DFT results

Within HSE06+D3(BJ), Y3C2 (R-3m) (remark: without LO-TO splitting) is found to have an ω_max(Γ) of 572 cm^-1.
RhCu3Al4 (P4/mmm) was studied in HSE06 hybrid DFT (remark: without LO-TO splitting), where its ω_max(Γ) equals 354 cm^-1.
Within optB88-vdW, Ca4AgZn (P4/mmm) is found to have a heat of formation of -0.24 eV/atom.
Within r2SCAN+rVV10, Sn2TeSe6 (C2/m) is found to have a heat of formation of -0.29 eV/atom.